According to HISS, the (110) surface of NiCu3 (P4/mmm) (8.8 Å film) has an electron work function of 4.6 eV.

At the r2SCAN meta-GGA level, the (100) surface of TaWMo4 (Cmmm) (6.7 Å film) shows an electron work function of 4.7 eV.

At the r2SCAN meta-GGA level, a (111) film of Ti3Ga (about 9 Å thick, with Au for the outermost Ga) (remark: doubtful) shows an electron work function of 4.4 eV.

According to DFT (PBEsol), the (100) surface of YVGe (P4/nmm) (9.6 Å film) has an electron work function of 3.6 eV.

At the DFT (PBEsol) level, a slab cut parallel to the (010) plane of Y6C2NTe3 (film thickness ca. 11 Å, Miller–Bravais indices {11-20} in the hexagonal parent, Se substitution at the outermost Te positions) shows an electron work function of 3.1 eV.

According to r2SCAN meta-GGA, a ZrTiGe(10-10) slab (P-62m) (12.2 Å thick) has an electron work function of 3.6 eV.

According to HSE06 hybrid DFT, a (11-20) film of HfZrBiSb (about 10 Å thick, with Pb for the outermost Bi) has an electron work function of 3.9 eV.

At the HSE06 hybrid DFT level, the (100) surface of HfFeP (Pnma) (9.3 Å film) shows an electron work function of 4.8 eV.

According to HSE06 hybrid DFT, an AuAsTe(001) slab (P-1) (12.1 Å thick) has an electron work function of 4.8 eV.

According to DFT (PBEsol), the (10-10) surface of SrAgCu2Sb2 (P-3m1) (11.4 Å film) has an electron work function of 4.5 eV.

At the DFT-LDA level, a La3CoAl3Sn2(10-10) slab (P-62m) (19.2 Å thick) shows an electron work function of 3.4 eV.

At the r2SCAN+SOC level, a HfZr2NbN4(11-20) slab (R3m) (6.4 Å thick) shows an electron work function of 3.0 eV.

According to HSE06+D3(BJ), a 2D slab of TiTe (P4/nmm) (3-layer) has an electron work function of 3.8 eV.

At the r2SCAN meta-GGA level, a TaFe2Pt(100) slab (I-4m2) (3.7 Å thick) shows an electron work function of 4.3 eV.

According to r2SCAN meta-GGA, a (10-11) film of Fe3SnGe (about 8 Å thick (on the ordered crystal's own axes)) (remark: doubtful) has an electron work function of 4.7 eV.

At the HSE06 hybrid DFT level, the (100) surface of Au3InSb2 (I4/mmm) (4.0 Å film) (remark: doubtful) shows an electron work function of 5.0 eV.

At the TM level, the (11-20) surface of PdNiCuIn2 (P3m1) (8.6 Å film) shows an electron work function of 4.4 eV.

At the DFT-LDA level, the (11-20) surface of CoNi (P-6m2) (3.7 Å film) shows an electron work function of 4.9 eV.

According to r2SCAN+D3(BJ)-ATM, a TiV5(100) slab (Cmmm) (10.8 Å thick) has an electron work function of 4.8 eV.

At the r2SCAN meta-GGA level, the (010) surface of UReB4 (Cmmm) (13.9 Å film) shows an electron work function of 3.1 eV.

According to optB88-vdW, a sheet of Pd5BiSe2 has an electron work function of 4.8 eV.

At the DFT (PBEsol) level, the (110) surface of TiNb3 (Fm-3m) (13.8 Å film) shows an electron work function of 4.6 eV.

According to BEEF-vdW, a 2D slab of V2Te3 has an electron work function of 4.8 eV.

At the rev-vdW-DF2 level, a 2D slab of NbTe2 (P63/mmc) (3-layer) shows an electron work function of 4.9 eV.